Simulation summary

PBE+D3(BJ) predicts that the (11-20) surface of CsRbH2 (space group R-3m) (4.4 Å film) (remark: doubtful) has a calculated band gap of 3.13 eV.

revPBE+D3(BJ) gives a neutral Vac_{O} center in Ge₂N₂O (space group Cm, #8) (cell size N_atoms = 30) a calculated widest gap near the Fermi level of 2.748 eV and a calculated gap between filled and empty levels of 2.748 eV.